a-InGaZnO4 (cooling rate 270 K/ps), O atom (neighbours Ga at 1.86 Å (which has 5 O), Ga at 1.86 Å (3 O), Ga at 2.16 Å (5 O); 3.13 Å from the defect) at an O vacancy (charge 0; the missing O was bonded to 1 In and 2 Ga; nearest metals Ga at 1.4 Å, Ga at 1.5 Å, In at 2.3 Å, In at 3.3 Å and In at 3.7 Å) | LAK with a full core hole on r²SCAN geometries (remark: such values missed their lab check; a learned potential made the glass; includes a lasting rearrangement of the glass) | ΔE_onset (O K-edge XAS, relative to the same atom without the defect) -0.05 eV | O K-edge absorption centroid shift relative to the same atom without the defect 0.07 eV